First-principles data

When BaAg2S2 (P-3m1) is calculated with r2SCAN, the n(Ag 4d) per atom summed over filled states is 9.9, the occupied Ag 4d band centre relative to the VBM is -3.24 eV, the n(Ba 5p) per atom summed over filled states is 6.0, the occupied Ba 5p band centre relative to the VBM is -12.42 eV, the n(S 3p) per atom summed over filled states is 5.2 and the occupied S 3p band centre relative to the VBM is -2.41 eV.
We ran r2SCAN+rVV10 on trigonal cesium lithium titanium chloride (CsLiTiCl$_6$) (#149) and found that its n(Cs 5p) per atom summed over filled states is 6.0, its occupied Cs 5p band centre relative to the VBM is -5.99 eV, its n(Ti 3d) per atom summed over filled states is 2.4, its n(Cl 3p) per atom summed over filled states is 5.5 and its occupied Cl 3p band centre relative to the VBM is -1.35 eV.
When Pd8Ga2P (C2/m) is calculated with r2SCAN, the n(P 3p) per atom summed over filled states is 3.4 and the occupied P 3p band center relative to the Fermi level is -5.39 eV.
We ran r2SCAN on orthorhombic Pd-Ag-Au compound Pd$_6$AgAu$_5$ (#65) and found that its n(Pd 4d) per atom summed over filled states is 9.4, its occupied Pd 4d band center relative to the Fermi level is -1.92 eV, its n(Ag 4d) per atom summed over filled states is 9.8, its occupied Ag 4d band center relative to the Fermi level is -3.90 eV, its n(Au 5d) per atom summed over filled states is 9.7 and its occupied Au 5d band center relative to the Fermi level is -3.68 eV.